First-principles data

trigonal Zr₆C [P3̄1m, no. 162] by r2SCAN → enthalpy of formation -0.27 eV atom⁻¹
CsTaO3 [Cmmm] by SevenNet-0+D3(BJ) (machine-learned potential) → enthalpy of formation -2.57 eV atom⁻¹
monoclinic Ge₂BiGaTe₅ [Cm, no. 8] by LDA (remark: doubtful: it includes the strain energy of another functional's geometry) → enthalpy of formation -0.05 eV atom⁻¹
orthorhombic ZrTa₂Ru₆In₃ [Cmmm, no. 65] by r²SCAN+SOC → enthalpy of formation -0.45 eV atom⁻¹
tetragonal Ir₂PdIn₂Ga [I4mm, no. 107] by PBEsol → enthalpy of formation -0.27 eV atom⁻¹
orthorhombic Sr₂BeP₂ [Cmc2₁, no. 36] by r2SCAN → enthalpy of formation -1.07 eV atom⁻¹
MoPt2-type VNi₂ by vdW-DF-C09 → enthalpy of formation -0.28 eV atom⁻¹
tetragonal ZnRh₂NiC [P4/mmm, no. 123] by PBEsol → enthalpy of formation -0.13 eV atom⁻¹
trigonal HfTi₃Al₂ [P3̄m1, no. 164] by HSE06 (remark: doubtful: it includes the strain energy of another functional's geometry) → enthalpy of formation -0.33 eV atom⁻¹
monoclinic Ga₄AlP₂Sb₃ [Cm, no. 8] by r2SCAN → enthalpy of formation -0.33 eV atom⁻¹
tetragonal Ti₄GaSi [I422, no. 97] by LDA (remark: doubtful: it includes the strain energy of another functional's geometry) → enthalpy of formation -0.53 eV atom⁻¹
tetragonal LiTlS [P4/nmm, no. 129] by LDA → enthalpy of formation -0.84 eV atom⁻¹
tetragonal BaMgGa₃ [I4̄m2, no. 119] by TM (remark: doubtful: the cell isn't fully relaxed) → enthalpy of formation -0.42 eV atom⁻¹
triclinic CdPb₃Ga₄O₁₀ [P1, no. 1] by MS-B86bl (remark: doubtful: it includes the strain energy of another functional's geometry) → enthalpy of formation -1.31 eV atom⁻¹
tetragonal Nb₂FeNiSn₂ [I4̄2d, no. 122] by r2SCAN → enthalpy of formation -0.23 eV atom⁻¹
Sr3W2O9 [R-3m] by r2SCAN → enthalpy of formation -2.91 eV atom⁻¹
CaMgS2 [R-3m] by PBEsol → enthalpy of formation -1.83 eV atom⁻¹
orthorhombic SnCdS₂ [Pmmm, no. 47] by optB88-vdW (remark: doubtful: it includes the strain energy of another functional's geometry) → enthalpy of formation -0.68 eV atom⁻¹
Mg3CdO4 [P-6m2] by PBEsol → enthalpy of formation -2.22 eV atom⁻¹
SrZrP2O8 [C2/m] by r²SCAN+D3(BJ)-ATM → enthalpy of formation -3.08 eV atom⁻¹
PdAu2InSb [P3m1] by LDA → enthalpy of formation -0.14 eV atom⁻¹
tetragonal LaMnGa [P4/nmm, no. 129] by HSE06 (remark: not the ground state; doubtful) → enthalpy of formation -0.45 eV atom⁻¹
cubic Rb₂LiAlCl₆ [Fm3̄m, no. 225] by MACE-MPA-0 (machine-learned potential) → enthalpy of formation -1.90 eV atom⁻¹
tetragonal Sc₃Zn [I4/mmm, no. 139] by OFR2 → enthalpy of formation -0.04 eV atom⁻¹